r2SCAN+rVV10 and r2SCAN gives thallium hexachloroplatinate (No. 225) a strongest infrared line of 332 cm-1, a strongest infrared line's intensity of 329 km/mol, a total infrared intensity of 586 km/mol and a highest polar longitudinal frequency of 341 cm-1.

r2SCAN gives hexagonal tungsten bronze-type aluminum fluoride a strongest infrared line of 654 cm-1, a strongest infrared line's intensity of 241 km/mol, a total infrared intensity of 1431 km/mol and a highest polar longitudinal frequency of 797 cm-1.

r2SCAN gives Zr3Ni4Bi4 (No. 121) a strongest infrared line of 222 cm-1, a strongest infrared line's intensity of 1123 km/mol, a total infrared intensity of 2615 km/mol and a highest polar longitudinal frequency of 239 cm-1.

r2SCAN+U and HSE06 predicts that CrMoF6 (No. 148) has a strongest infrared line of 514 cm-1, a strongest infrared line's intensity of 1702 km/mol, a total infrared intensity of 3109 km/mol and a highest polar longitudinal frequency of 681 cm-1.